Computed values

According to DFT (r2SCAN), Na2HgI4 (#82) (-2% biaxial strain in the (001) plane) has a hole mass (harmonic mean over directions) of 1.014 m_e.

According to LAK, Ga3PAs2 (P63mc) has a hole mass (harmonic mean over directions) of 0.222 m_e.

At the DFT (r2SCAN) level, Mg2TiGeO6 (R3) (at 15 GPa) shows a hole mass (harmonic mean over directions) of 1.555 m_e.

According to DFT-PBEsol, Ba2TiSnO6 (#123) (+2% biaxial strain in the (110) plane, other dimensions held) (remark: doubtful) has a hole mass (harmonic mean over directions) of 1.156 m_e.

According to TPSS, Y2ScGaN4 (#166) has a hole mass (harmonic mean over directions) of 0.555 m_e.

At the DFT-PBEsol level, ZB indium(III) phosphide (-2% uniaxial strain along [111]) shows a hole mass (harmonic mean over directions) of 0.120 m_e, an energy relative to the unstrained cell of 3.432 meV/atom and a uniaxial stress, positive in tension of -2.134 GPa. When unstrained InP (F-43m) is measured, the hole mass is 0.6 m_e (298 K, density-of-states).

According to LAK, Al2B3N3P2 (#8) has a hole mass (harmonic mean over directions) of 0.444 m_e.

At the DFT-PBE level, ordered Cd0.4Zn0.6S (#160) (+2.4% biaxial strain in the (0001) plane) shows a hole mass (harmonic mean over directions) of 0.367 m_e, an energy relative to the unstrained cell of 8.759 meV/atom and a mean in-plane stress, positive in tension of 2.504 GPa.

According to DFT-PBEsol, SnMgGe2N4 (Cm) (+1.2% biaxial strain in the (001) plane) (remark: doubtful) has a hole mass (harmonic mean over directions) of 0.860 m_e.

At the BLYP level, AlGaAsP (#25) shows a hole mass (harmonic mean over directions) of 0.227 m_e.

At the DFT-PBEsol level, CaH12O6Cl2 (#150) shows a hole mass (harmonic mean over directions) of 1.746 m_e.

According to rev-vdW-DF2, ordered GeS0.25Se0.75 (#6) (+2.4% biaxial strain in the (001) plane) has a hole mass (harmonic mean over directions) of 0.555 m_e, an energy relative to the unstrained cell of 6.973 meV/atom and a mean in-plane stress, positive in tension of 1.995 GPa.

At the DFT-PBE level, CaMnO2 (#12) (-0.8% biaxial strain in the (001) plane) (remark: doubtful) shows a hole mass (harmonic mean over directions) of 1.286 m_e.

According to PBE+D3(BJ), TaVMo2O11 (#160) (remark: doubtful) has a hole mass (harmonic mean over directions) of 2.638 m_e.

At the DFT-PBE level, Cd5ZnSSe5 (Cm) (+2.4% uniaxial strain along [010]) shows a hole mass (harmonic mean over directions) of 0.213 m_e, an energy relative to the unstrained cell of 2.103 meV/atom and a uniaxial stress, positive in tension of 1.079 GPa.

According to DFT-PBE, Sr2TiHfO6 (#87) (remark: doubtful) has a hole mass (harmonic mean over directions) of 2.035 m_e.